Task: estimate the phonons alone in PBEsol, with the spins held in order, at 300 K result for Ni₈MnSc₃ [R3m].
Answer: electron MFP for e-ph scattering ℓ_e-ph(300 K) 5.8 nm and ρ_ph(300 K) 31.39 μΩ·cm

Task: estimate the phonons alone in PBEsol, with the spins held in order, at 300 K result for AlFe₃Er₂ [R3̄m].
Answer: electron MFP for e-ph scattering ℓ_e-ph(300 K) 3.2 nm and ρ_ph(300 K) 64.42 μΩ·cm

Task: estimate the phonons alone in PBEsol, with the spins held in order, at 300 K result for NiFe₈ [I4/mmm].
Answer: electron MFP for e-ph scattering ℓ_e-ph(300 K) 12.5 nm and ρ_ph(300 K) 9.64 μΩ·cm

Task: estimate the phonons alone in PBEsol, with the spins held in order, at 300 K result for Cu₅Mn [C2/m].
Answer: electron MFP for e-ph scattering ℓ_e-ph(300 K) 32.1 nm and ρ_ph(300 K) 3.81 μΩ·cm

Task: estimate the phonons alone in PBEsol, with the spins held in order, at 300 K result for Mn7Pt9 [I4/mmm].
Answer: electron MFP for e-ph scattering ℓ_e-ph(300 K) 13.3 nm and ρ_ph(300 K) 20.04 μΩ·cm

Task: estimate the phonons alone in PBEsol, with the spins held in order, at 300 K result for Fe3B [Cmcm].
Answer: electron MFP for e-ph scattering ℓ_e-ph(300 K) 3.6 nm and ρ_ph(300 K) 45.98 μΩ·cm